First-principles data

With RPBE on rescaled rev-vdW-DF2 geometries, we obtain for subsurface interstitial Cl under the Al-terminated θ-CuAl2(001) surface (1.4 Cl atoms/nm², most stable site up to 2.15 Å deep) (remark: the same calculation in rev-vdW-DF2 missed its lab check on pure metals) an absorption energy of chlorine with respect to gaseous HCl minus half a molecule of H2 (negative values are exothermic) of 2.72 eV and a relative energy vs. surface Cl of 4.01 eV.
Calculations on subsurface P interstitial in Rh(110) (P areal density 1.6 nm⁻², energetically preferred site between 2.15 and 4.3 Å deep) with RPBE on rescaled rev-vdW-DF2 geometries (remark: the same calculation in rev-vdW-DF2 missed its lab check on pure metals; metastable, as a structure with a displaced host atom lies lower) yield an E_abs = E(host + P) − E(host) − [E(PH3, gas) − 3/2 E(H2, gas)] of 0.91 eV and a relative energy vs. surface P of 3.09 eV.
Calculations on subsurface interstitial O under the Al(111) surface (2.0 O atoms/nm², most stable site up to 2.15 Å deep) with rev-vdW-DF2 (remark: this method missed its lab check on pure metals) yield an energy of absorption of oxygen with respect to gaseous H2O minus H2 (negative when exothermic) of -1.42 eV and a relative energy vs. surface O of 0.63 eV.
With rev-vdW-DF2, we obtain for subsurface interstitial B under the stepped Mo(321) surface (1.8 B atoms/nm², most stable site 2.15 to 4.3 Å deep) (remark: this method missed its lab check on pure metals) an E_abs = E(host + B) − E(host) − [E(BH3, gas) − 3/2 E(H2, gas)] of 0.40 eV and a relative energy vs. surface B of 1.68 eV.
With rev-vdW-DF2, we obtain for subsurface interstitial B under the Si-terminated CoSi2(111) surface (2.0 B atoms/nm², most stable site up to 2.58 Å deep) (remark: this method missed its lab check on pure metals; the thin clean slab is slightly more stable with its upper planes slid; metastable, as a structure with a displaced host atom lies over 1 eV lower) an E_abs = E(host + B) − E(host) − [E(BH3, gas) − 3/2 E(H2, gas)] of 0.93 eV and a relative energy vs. surface B of 0.98 eV.
With r2SCAN+rVV10 on rescaled rev-vdW-DF2 geometries, we obtain for subsurface interstitial H under the Al/Ni-terminated NiAl(110) surface (1.4 H atoms/nm², most stable site 2.15 to 4.3 Å deep) (remark: the same calculation in rev-vdW-DF2 missed its lab check on pure metals) a hydrogen absorption energy E_abs referenced to gas-phase 1/2 H2 (negative values are exothermic) of 0.77 eV and a relative energy vs. surface H of 1.24 eV.
Calculations on a subsurface C interstitial in CoSi(100) (Co/Si termination) (areal carbon concentration 1.3 nm⁻², lowest-energy configuration with the atom in the first 2.15 Å below the surface) with r2SCAN+rVV10 on rescaled rev-vdW-DF2 geometries (remark: the same calculation in rev-vdW-DF2 missed its lab check on pure metals; the slab may have a lower magnetic state; the clean slab may be magnetic) yield an E_abs (C reference: CH4(g) − 2 H2(g), exothermic if < 0) of 3.63 eV.
Calculations on subsurface C interstitial in Ru(10-10) (C areal density 1.4 nm⁻², energetically preferred site between 2.15 and 4.3 Å deep) with rev-vdW-DF2 (remark: this method missed its lab check on pure metals) yield an E_abs (C reference: CH4(g) − 2 H2(g), exothermic if < 0) of 2.72 eV and a relative energy vs. surface C of 1.27 eV.
With RPBE on rescaled rev-vdW-DF2 geometries, we obtain for atomic nitrogen incorporated interstitially in tetragonal WSi2 just below its Si-terminated (112) facet (areal nitrogen concentration 1.2 nm⁻², lowest-energy configuration with the atom in the first 2.15 Å below the surface) (remark: the same calculation in rev-vdW-DF2 missed its lab check on pure metals) an E_abs = E(host + N) − E(host) − [E(NH3, gas) − 3/2 E(H2, gas)] of 2.40 eV and a relative energy vs. surface N of 2.15 eV.
With r2SCAN+rVV10 on rescaled rev-vdW-DF2 geometries, we obtain for atomic sulfur incorporated interstitially in tetragonal MoSi2 just below its Si-terminated (112) facet (S areal density 1.2 nm⁻², energetically preferred site between 2.15 and 4.3 Å deep) (remark: the same calculation in rev-vdW-DF2 missed its lab check on pure metals; metastable, as a structure with a displaced host atom lies over 1 eV lower) an energy of absorption of sulfur with respect to gaseous H2S minus H2 (negative when exothermic) of 5.73 eV and a relative energy vs. surface S of 7.06 eV.
Calculations on subsurface interstitial H under the Al-terminated γ-TiAl(110) surface (indices of the four-atom cell, 1.5 H atoms/nm², most stable site up to 2.15 Å deep) with rev-vdW-DF2 (remark: this method missed its lab check on pure metals) yield a hydrogen absorption energy E_abs referenced to gas-phase 1/2 H2 (negative values are exothermic) of -0.05 eV and a relative energy vs. surface H of 0.48 eV.
With BEEF-vdW on rescaled rev-vdW-DF2 geometries, we obtain for subsurface N interstitial in Pt(111) (areal nitrogen concentration 2.1 nm⁻², lowest-energy configuration with the atom in the first 2.15 Å below the surface) (remark: the same calculation in rev-vdW-DF2 missed its lab check on pure metals) an E_abs = E(host + N) − E(host) − [E(NH3, gas) − 3/2 E(H2, gas)] of 1.83 eV and a relative energy vs. surface N of 0.66 eV.
With rev-vdW-DF2, we obtain for subsurface interstitial Cl under the Al/Sc-terminated Al3Sc(111) surface (1.1 Cl atoms/nm², most stable site 2.15 to 4.3 Å deep) (remark: this method missed its lab check on pure metals; a host atom moved far off its site) an absorption energy of chlorine with respect to gaseous HCl minus half a molecule of H2 (negative values are exothermic) of 3.19 eV and a relative energy vs. surface Cl of 4.88 eV.
Calculations on subsurface N interstitial in W(110) (N areal density 1.8 nm⁻², energetically preferred site between 2.15 and 4.3 Å deep) with r2SCAN+rVV10 on rescaled rev-vdW-DF2 geometries (remark: the same calculation in rev-vdW-DF2 missed its lab check on pure metals) yield an E_abs = E(host + N) − E(host) − [E(NH3, gas) − 3/2 E(H2, gas)] of 2.28 eV and a relative energy vs. surface N of 3.38 eV.
Calculations on subsurface interstitial C under the Ir(100) surface (1.7 C atoms/nm², most stable site 2.15 to 4.3 Å deep) with BEEF-vdW on rescaled rev-vdW-DF2 geometries (remark: the same calculation in rev-vdW-DF2 missed its lab check on pure metals; the real surface reconstructs, unlike this one) yield an E_abs (C reference: CH4(g) − 2 H2(g), exothermic if < 0) of 3.38 eV and a relative energy vs. surface C of 2.33 eV.
With r2SCAN+rVV10 on rescaled rev-vdW-DF2 geometries, we obtain for subsurface hydrogen occupying an interstitial position in Al-terminated RuAl(100) (areal hydrogen concentration 1.4 nm⁻², lowest-energy configuration with the atom in the first 2.15 Å below the surface) (remark: the same calculation in rev-vdW-DF2 missed its lab check on pure metals; has an imaginary mode, so a lower structure may lie near) a hydrogen absorption energy E_abs referenced to gas-phase 1/2 H2 (negative values are exothermic) of 0.44 eV and a relative energy vs. surface H of 0.65 eV.
Calculations on subsurface C interstitial in Pd(111) (C areal density 1.7 nm⁻², energetically preferred site between 2.15 and 4.3 Å deep) with BEEF-vdW on rescaled rev-vdW-DF2 geometries (remark: the same calculation in rev-vdW-DF2 missed its lab check on pure metals) yield an E_abs (C reference: CH4(g) − 2 H2(g), exothermic if < 0) of 1.56 eV and a relative energy vs. surface C of -0.44 eV.
With BEEF-vdW on rescaled rev-vdW-DF2 geometries, we obtain for subsurface N interstitial in Cu(100) (N areal density 1.7 nm⁻², energetically preferred site between 2.15 and 4.3 Å deep) (remark: the same calculation in rev-vdW-DF2 missed its lab check on pure metals) an E_abs = E(host + N) − E(host) − [E(NH3, gas) − 3/2 E(H2, gas)] of 2.84 eV and a relative energy vs. surface N of 1.19 eV.
Calculations on subsurface interstitial B under the Ni/Si-terminated NiSi(111) surface (axes b < a < c, 1.3 B atoms/nm², most stable site 2.15 to 4.3 Å deep) with BEEF-vdW on rescaled rev-vdW-DF2 geometries (remark: the same calculation in rev-vdW-DF2 missed its lab check on pure metals) yield an E_abs = E(host + B) − E(host) − [E(BH3, gas) − 3/2 E(H2, gas)] of 0.66 eV and a relative energy vs. surface B of 1.53 eV.
Calculations on subsurface O interstitial in Ta(110) (areal oxygen concentration 1.6 nm⁻², lowest-energy configuration with the atom in the first 2.15 Å below the surface) with rev-vdW-DF2 (remark: this method missed its lab check on pure metals) yield an energy of absorption of oxygen with respect to gaseous H2O minus H2 (negative when exothermic) of -0.90 eV and a relative energy vs. surface O of 1.81 eV.
Calculations on subsurface interstitial H under the ferromagnetic Ni(111) surface (H areal density 2.1 nm⁻², energetically preferred site between 2.15 and 4.3 Å deep) with rev-vdW-DF2 (remark: this method missed its lab check on pure metals) yield a hydrogen absorption energy E_abs referenced to gas-phase 1/2 H2 (negative values are exothermic) of 0.17 eV and a relative energy vs. surface H of 0.71 eV.
Calculations on subsurface interstitial N under the ferromagnetic Co(0001) surface (areal nitrogen concentration 2.1 nm⁻², lowest-energy configuration with the atom in the first 2.15 Å below the surface) with BEEF-vdW on rescaled rev-vdW-DF2 geometries (remark: the same calculation in rev-vdW-DF2 missed its lab check on pure metals) yield an E_abs = E(host + N) − E(host) − [E(NH3, gas) − 3/2 E(H2, gas)] of 1.74 eV and a relative energy vs. surface N of 1.12 eV.
Calculations on subsurface carbon occupying an interstitial position in Si-terminated TaSi2(10-12) (C areal density 1.0 nm⁻², energetically preferred site between 2.15 and 4.3 Å deep) with BEEF-vdW on rescaled rev-vdW-DF2 geometries (remark: the same calculation in rev-vdW-DF2 missed its lab check on pure metals) yield an E_abs (C reference: CH4(g) − 2 H2(g), exothermic if < 0) of 4.30 eV and a relative energy vs. surface C of 2.34 eV.
With BEEF-vdW on rescaled rev-vdW-DF2 geometries, we obtain for subsurface interstitial O under the Ru/Si-terminated CsCl-type RuSi(110) surface (areal oxygen concentration 1.4 nm⁻², lowest-energy configuration with the atom in the first 2.15 Å below the surface) (remark: the same calculation in rev-vdW-DF2 missed its lab check on pure metals) an energy of absorption of oxygen with respect to gaseous H2O minus H2 (negative when exothermic) of 3.25 eV and a relative energy vs. surface O of 3.32 eV.
With BEEF-vdW on rescaled rev-vdW-DF2 geometries, we obtain for subsurface interstitial B under the Al-terminated Al3Ta(110) surface (1.4 B atoms/nm², most stable site up to 2.15 Å deep) (remark: the same calculation in rev-vdW-DF2 missed its lab check on pure metals) an E_abs = E(host + B) − E(host) − [E(BH3, gas) − 3/2 E(H2, gas)] of -0.02 eV and a relative energy vs. surface B of -0.78 eV.
With r2SCAN+rVV10 on rescaled rev-vdW-DF2 geometries, we obtain for nitrogen interstitial in the subsurface region of C54-TiSi2(111) (Si-terminated) (axes a < b < c, 1.5 N atoms/nm², most stable site 2.15 to 4.3 Å deep) (remark: the same calculation in rev-vdW-DF2 missed its lab check on pure metals; the clean surface is partly reconstructed) an E_abs = E(host + N) − E(host) − [E(NH3, gas) − 3/2 E(H2, gas)] of 1.28 eV and a relative energy vs. surface N of 1.63 eV.
With RPBE on rescaled rev-vdW-DF2 geometries, we obtain for a subsurface H interstitial in IrAl(110) (Al/Ir termination) (areal hydrogen concentration 2.0 nm⁻², lowest-energy configuration with the atom in the first 2.15 Å below the surface) (remark: the same calculation in rev-vdW-DF2 missed its lab check on pure metals) a hydrogen absorption energy E_abs referenced to gas-phase 1/2 H2 (negative values are exothermic) of 0.91 eV and a relative energy vs. surface H of 1.41 eV.
With r2SCAN+rVV10 on rescaled rev-vdW-DF2 geometries, we obtain for subsurface interstitial N under the Si-terminated IrSi(011) surface (axes b < a < c, 1.3 N atoms/nm², most stable site 2.15 to 4.3 Å deep) (remark: the same calculation in rev-vdW-DF2 missed its lab check on pure metals; a whole plane shifted sideways, so it may depend on the slab's size) an E_abs = E(host + N) − E(host) − [E(NH3, gas) − 3/2 E(H2, gas)] of 2.68 eV and a relative energy vs. surface N of 1.02 eV.
With RPBE on rescaled rev-vdW-DF2 geometries, we obtain for a subsurface Cl interstitial in RhAl(110) (Al/Rh termination) (Cl areal density 1.3 nm⁻², energetically preferred site between 2.15 and 4.3 Å deep) (remark: the same calculation in rev-vdW-DF2 missed its lab check on pure metals) an absorption energy of chlorine with respect to gaseous HCl minus half a molecule of H2 (negative values are exothermic) of 7.38 eV and a relative energy vs. surface Cl of 8.16 eV.
With RPBE on rescaled rev-vdW-DF2 geometries, we obtain for subsurface interstitial O under the Si-terminated NiSi2(111) surface (2.0 O atoms/nm², most stable site 2.58 to 5.16 Å deep) (remark: the same calculation in rev-vdW-DF2 missed its lab check on pure metals; a whole plane shifted sideways, so it may depend on the slab's size) an energy of absorption of oxygen with respect to gaseous H2O minus H2 (negative when exothermic) of 1.62 eV and a relative energy vs. surface O of 1.31 eV.
With rev-vdW-DF2, we obtain for a subsurface C interstitial in CoAl(110) (Al/Co termination) (C areal density 1.5 nm⁻², energetically preferred site between 2.15 and 4.3 Å deep) (remark: this method missed its lab check on pure metals; a whole plane shifted sideways, so it may depend on the slab's size) an E_abs (C reference: CH4(g) − 2 H2(g), exothermic if < 0) of 3.80 eV and a relative energy vs. surface C of 2.21 eV.